Al4CuIr2(10-11) surface (space group R-3m), 10.8 Å thick film / HLE17 / DOS near EF (about ±0.2 eV) 0.368 states/eV per atom
Pd2Ta(001) surface (space group I4/mmm), 8.4 Å thick film / r²SCAN+SOC / DOS near EF (about ±0.2 eV) 0.858 states/eV per atom
Ag2In3(100) surface (space group C2/m), 13.5 Å thick film / HISS / DOS near EF (about ±0.2 eV) 0.307 states/eV per atom
scandium monoarsenide, (001)-oriented film, around 14 angstroms thick, outermost scandium swapped out for titanium / HSE06 / DOS near EF (about ±0.2 eV) 0.492 states/eV per atom
HfNZr2(11-20) surface (space group R-3m), 6.4 Å thick film / LDA / DOS near EF (about ±0.2 eV) 1.205 states/eV per atom
InPd4Sb3 (space group Imm2) / r²SCAN / DOS near EF (about ±0.2 eV) 0.422 states/eV per atom
V2FePt3, (010) film, about 11 Å thick ({110} on the underlying tetragonal axes) / vdW-DF2 (remark: not the ground state; doubtful) / DOS near EF (about ±0.2 eV) 1.076 states/eV per atom / spin polarization near the Fermi level -26.03 % / largest atomic spin magnetic moment 2.494 Bohr magnetons
Ba2In(010) surface (space group Pnma), 8.8 Å thick film / LDA / DOS near EF (about ±0.2 eV) 1.208 states/eV per atom
CoNi4Sc5(110) surface (space group P4/mmm), 4.4 Å thick film / PBEsol / DOS near EF (about ±0.2 eV) 0.820 states/eV per atom / largest atomic spin magnetic moment 0.000 Bohr magnetons
CuMoZr2, (110)-oriented film, around 7 angstroms thick, outermost copper swapped out for gold / vdW-DF3-opt2 / DOS near EF (about ±0.2 eV) 1.074 states/eV per atom
AlCMo2 (space group R3m) / PBEsol / DOS near EF (about ±0.2 eV) 0.532 states/eV per atom / average vF 4.384 10⁵ m/s / isotropic shear modulus μ (Hill approximation) 126.0 GPa / E_VRH 314.0 GPa / C11 357.0 GPa / C12 96.49 GPa
Ga2IrRuSr(100) surface (space group I-4m2), 12.7 Å thick film / HSE03 / DOS near EF (about ±0.2 eV) 0.477 states/eV per atom
CuV9(010) surface (space group Cmmm), 5.9 Å thick film / r²SCAN+rVV10 / DOS near EF (about ±0.2 eV) 1.245 states/eV per atom
Ta4Mo5 (space group I4/mmm), (110) surface, 20.3 Å film / PBEsol / DOS near EF (about ±0.2 eV) 0.680 states/eV per atom
MoRh3Zn2(101) surface (space group P4/mmm), 8.2 Å thick film / r²SCAN / DOS near EF (about ±0.2 eV) 0.712 states/eV per atom
AsPd8Zn2(001) surface (space group Immm), 6.6 Å thick film / r²SCAN+SOC / DOS near EF (about ±0.2 eV) 0.535 states/eV per atom
Cu3Au-type Cu3Pt(111) surface, 10.6 Å thick film / AM05 / DOS near EF (about ±0.2 eV) 0.388 states/eV per atom
GaNiPdSc(110) surface (space group F-43m), 4.3 Å thick film / r²SCAN-L / DOS near EF (about ±0.2 eV) 0.630 states/eV per atom
Ba2InPt4Sn(10-10) surface (space group P-3m1), 12.0 Å thick film / TM / DOS near EF (about ±0.2 eV) 0.588 states/eV per atom
elemental iron, (0001)-oriented film, around 8 angstroms thick, outermost iron swapped out for nickel / LDA+SOC / DOS near EF (about ±0.2 eV) 1.223 states/eV per atom / largest atomic spin magnetic moment 2.060 Bohr magnetons / largest absolute orbital contribution to an atom's magnetic moment 0.050 Bohr magnetons
LaCoGeN (space group P4/nmm), (100) surface, 9.6 Å film / HSE06 / DOS near EF (about ±0.2 eV) 0.315 states/eV per atom
AsAuSr(11-20) surface (space group P-6m2), 11.0 Å thick film / MS-B86bl / DOS near EF (about ±0.2 eV) 0.175 states/eV per atom
C2CeCo(010) surface (space group Cc), 10.4 Å thick film / r²SCAN / DOS near EF (about ±0.2 eV) 1.329 states/eV per atom
SrMg2Y (space group P4/mmm), (110) surface, 13.9 Å film / r²SCAN / DOS near EF (about ±0.2 eV) 1.105 states/eV per atom
Zr2TiAl3 (space group P63/mmc), (10-10) surface, 14.0 Å film / HSE03 / DOS near EF (about ±0.2 eV) 0.805 states/eV per atom
PtSc2Sn(010) surface (space group P21/m), 4.4 Å thick film / PBEsol / DOS near EF (about ±0.2 eV) 0.706 states/eV per atom
Au4Ca5Ge(110) surface (space group P4/mmm), 10.0 Å thick film / PBEsol / DOS near EF (about ±0.2 eV) 0.585 states/eV per atom
Rh2Ti, (010)-oriented film, around 12 angstroms thick, outermost titanium swapped out for tantalum / v2-sregTM / DOS near EF (about ±0.2 eV) 0.544 states/eV per atom
Mo2C (space group R-3m), (11-20) surface, 7.4 Å film / PBEsol / DOS near EF (about ±0.2 eV) 0.824 states/eV per atom
Ag3Mg, (0001)-oriented film, around 7 angstroms thick, outermost silver swapped out for zinc / r²SCAN (remark: doubtful) / DOS near EF (about ±0.2 eV) 0.413 states/eV per atom
Ir2Sc3Sn (space group P4/mmm) / vdW-DF3-opt2 / DOS near EF (about ±0.2 eV) 0.433 states/eV per atom
copper monoxide(100) surface (space group I4/m), 3.4 Å thick film / PBEsol / DOS near EF (about ±0.2 eV) 0.622 states/eV per atom